Calculated properties

Within harmonic transition-state theory on rev-vdW-DF2, Si2H6(ads) → 2 SiH3(ads) on Rh(211) with 5.6 preadsorbed Cl atoms per nm² (in-plane cell area 1.07 nm²) (remark: this method missed its lab check on clean surfaces' barriers; an adsorbed state may be short-lived; the path may rise further; only an estimate, as no saddle converged) is found to have a log10 of the reverse rate constant in s⁻¹ at 300 °C, per site at unit coverages of -22.2. Within harmonic transition-state theory on rev-vdW-DF2, the dissociation of adsorbed HCOOH into CHOH* and O* on Ru(10-15) bearing 1.2 2,3-dimethyl-1,3-butadiene per nm² (1.69 nm² cell, dmbd: 2,3-dimethylbutadiene) (remark: this method missed its lab check on clean surfaces' barriers) is found to have a log10 of the reverse rate constant in s⁻¹ at 300 °C, per site at unit coverages of -0.5. the reaction Cu(dmap)2* → Cu(dmap)* + dmap* on Al-terminated θ-CuAl2(001) precovered with 10.9 O per nm² (1.83 nm² cell, dmap: 1-dimethylamino-2-propoxide) was studied in harmonic transition-state theory on optB88-vdW//rev-vdW-DF2 (remark: the same calculation in rev-vdW-DF2 missed its lab check on clean surfaces' barriers; the surface itself rearranges; the layer rearranges into a lower form than its reference; the layer has a lower arrangement that the search missed; the layer rearranges into a higher form than its reference, and a lower one may exist), where its log10 of the reverse rate constant in s⁻¹ at 300 °C, per site at unit coverages equals -12.6. Within harmonic transition-state theory on RPBE//rev-vdW-DF2, SiH3SiH2SiH2(ads) → SiH3SiH2(ads) + SiH2(ads) on Mo5Si3(110) with Si termination is found to have a log10 of the reverse rate constant in s⁻¹ at 300 °C, per site at unit coverages of 3.4. the reaction HCOOH* + F* → HCOO* + HF* on the Ir(100) surface was studied in harmonic transition-state theory on rev-vdW-DF2 (remark: this method missed its lab check on barriers), where its log10 of the reverse rate constant in s⁻¹ at 300 °C, per site at unit coverages equals 7.6. Within harmonic transition-state theory on rev-vdW-DF2, Si2H6(ads) → 2 SiH3(ads) on Mo(321) with 7.2 preadsorbed Cl atoms per nm² (in-plane cell area 1.11 nm²) (remark: this method missed its lab check on clean surfaces' barriers; the layer rearranges into a higher form than its reference, and a lower one may exist; only an estimate, as no saddle converged) is found to have a log10 of the reverse rate constant in s⁻¹ at 300 °C, per site at unit coverages of -13.5 and a log10 of the reactive sticking probability at 300 °C, assuming no blocking by the layer of 0.0. Within harmonic transition-state theory on rev-vdW-DF2, the reaction Hf(cyclo[CCHCHCHCH])CpCl2* → HfCpCl2* + cyclo[CCHCHCHCH]* on Si-terminated HfSi(210) (axes b < c < a) (remark: this method missed its lab check on barriers; no saddle was found on the path) is found to have a log10 of the reverse rate constant in s⁻¹ at 300 °C, per site at unit coverages of 1.5.